Calculated properties

Formula; Space group; Case; Theory; Remark; Result
Ga2InAs3; Pmm2; Fe_Ga (site 1 of 3), 1 of 8 replaced; r2SCAN meta-GGA; doubtful: the moment doesn't fit the electron count, so bands are partly filled on this k-mesh; computed gap between filled and empty levels 0.000 eV
In8P3Sb5; R3m; -; HSE06 hybrid DFT; -; computed gap between filled and empty levels 0.000 eV
strontium digermanide; Pnma; La_Sr (9-fold site), 1 of 8 replaced; DFT (PBEsol); -; computed gap between filled and empty levels 0.000 eV
In3AsSb2; P-4m2; Sn substituting for In (site 3 of 4), 1 in 12; SCAN+rVV10; -; computed gap between filled and empty levels 0.000 eV
PbK4F6; R-3c; neutral Cu_i, 44-atom host supercell; CAM-B3LYP; -; "computed gap between filled and empty levels 4.439 eV; net spin moment of the cell 1 μB; largest spin moment on one atom 0.214 μB"
γ-nickel orthosilicate; -; H_O, 12.5% H substitution; HSE06 hybrid DFT; -; "computed gap between filled and empty levels 2.147 eV; net spin moment of the cell 7 μB; largest spin moment on one atom 1.755 μB"
beta-lead dioxide; P4_2/mnm; Sr_Pb, 1 of 8 replaced; HSE06 hybrid DFT; -; "computed gap between filled and empty levels 0.000 eV; net spin moment of the cell 2 μB; largest spin moment on one atom 0.479 μB"
AlIn7P2Sb6; Pm; Sn_P (next to 4 In), 1 of 4 replaced; HSE06 hybrid DFT; -; computed gap between filled and empty levels 0.000 eV
AlMnY3S7; P6_3; P_S (site 3 of 3), 1 of 14 replaced; DFT-LDA; "not the ground state; doubtful: the moment doesn't fit the electron count, so bands are partly filled on this k-mesh"; computed gap between filled and empty levels 0.000 eV
HgCdS2; Pna2_1; Au_Hg, 1 of 8 replaced; HSE06 hybrid DFT; -; computed gap between filled and empty levels 0.000 eV
PtHf2Se4Te2; -; neutral Te_Se (site 2 of 4) in a sheet, 27-atom host supercell; DFT (PBEsol); -; computed gap between filled and empty levels 0.135 eV
In2Ag2SSe3; C2; Cl_S, 1 of 4 replaced; DFT (PBEsol); -; computed gap between filled and empty levels 0.000 eV